First-principles data

Formula & Space group & Case & experimental value & Method & Calculated E$_{gap}$ [eV] \\
\hline
MgHgS$_{2}$ & Pmc2$_{1}$ & - & - & HSE06 & 2.2 \\
Nb$_{4}$Mo$_{3}$Ru$_{2}$ & P$\bar{3}$m1 & - & - & MS-PBEl & 0.0 \\
ZrNH & P4/nmm & - & - & B1WC & 0.8 \\
BaZn & Pm-3m & - & - & PBEsol & 0.0 \\
Pb$_{4}$SnS$_{4}$Se & Imm2 & (010) facet, 11.8 Å thick & - & r2SCAN & 1.4 \\
Na$_{2}$LaReN$_{4}$ & C2 & - & - & HSE06 & 2.8 \\
Ta & Fd-3m & - & Ta (Im-3m): band gap 0 eV (a metal, no gap) & HISS & 0.0 \\
Pd2B & Pnnm & - & - & MGGAC & 0.0 \\
LaScNi2Ga2 & P-3m1 & - & - & SG4 & 0.0 \\
AgTl$_{2}$CrCl$_{6}$ & C2/m & (010) facet, 13.8 Å thick & - & HISS & 3.4 \\
Hf$_{3}$Ta$_{3}$W$_{2}$C$_{8}$ & P2/m & - & - & HSE06 & 0.0 \\
SrMgZn$_{2}$F$_{8}$ & Cmmm & (010) facet, 10.6 Å thick & - & vdW-DF & 4.8 \\
CaRuGa$_{2}$ & Pnma & (100) facet, 11.0 Å thick & - & r2SCAN+SOC & 0.0 \\
Ca$_{3}$W$_{2}$N$_{6}$ & I4/mmm & (101) facet, 7.6 Å thick & - & HSE06 & 1.7 \\
Ru$_{4}$RhNi & P3m1 & - & - & HISS & 0.0 \\
Pt$_{2}$PdIn$_{4}$ & - & (10-11) film, roughly 7 angstroms thick, using the ordered phase's crystallographic axes, outermost indium atoms replaced by magnesium & - & HSE06 & 0.0 \\
Zr$_{5}$TaZn$_{4}$ & P4/mmm & (110) facet, 9.4 Å thick & - & HISS & 0.0 \\
AuAlS$_{2}$ & P2/c & (110) facet, 12.6 Å thick & - & HSE06 & 1.7 \\
KScSe2 & R3m & (11-20) surface, 17.7 Å film & - & HSE12s & 2.5 \\
RuPd$_{5}$GeSi$_{2}$ & Amm2 & (110) facet, 5.2 Å thick & - & HSE06 & 0.0 \\
Ti$_{3}$TaMn$_{2}$ & - & (101) film, roughly 11 angstroms thick, using the ordered phase's crystallographic axes & - & r2SCAN & 0.0 \\
cubic cesium hexabromohafnate & - & - & - & HSE06 & 4.5 \\
Ni$_{2}$AgAl$_{3}$ & P3m1 & (11$\bar{2}$0) facet, 6.9 Å thick & - & HSE06 & 0.0 \\
Rb$_{2}$MnCu$_{2}$Te$_{4}$ & C2/m & - & - & r2SCAN & 0.0 \\